Q: What does r2SCAN give for CoPt2NiAl4 (Pm)?
A: The mean atomic volume is 13.2 A^3/atom.

Q: What does LDA give for Ba2NbO6Sc (P4/mmm) (-1.6% equibiaxial strain in (001))?
A: The energy relative to the unstrained structure is 9.310 meV per atom and the average of the two in-plane principal stresses (tension taken as positive) is -6.814 GPa.

Q: What does r2SCAN give for delafossite CuN2Ta (+1.6% equibiaxial strain in (10-10))?
A: The (10-10) out-of-plane strain is -0.905 %.

Task: estimate the MACE-MPA-0 (machine-learned potential) result for ordered Ge0.75Si0.25 (P-6m2).
Answer: mean atomic volume 22.7 A^3/atom

Task: estimate the LDA result for L10 GaMn (P4/mmm).
Answer: heat of formation -0.07 eV per atom

Task: estimate the TPSS result for CuS2Sb (R3m) (8 GPa).
Answer: DOS within ~0.2 eV of E_F 0.564 states/eV per atom and average Fermi velocity 5.053 10⁵ m/s

Task: estimate the PBE result for Au2In (P6_3/mmc).
Answer: density ρ 14.35 g cm⁻³, average nearest-neighbor distance 2.830 angstrom, unit-cell parameter a 4.843 angstrom, lattice constant c 5.798 angstrom and average distance from the Au site to the atoms in its nearest-neighbour shell 3.067 angstrom

Task: estimate the PBEsol result for ordered Hf0.5Zr0.5N (P-3m1).
Answer: heat of formation -1.57 eV per atom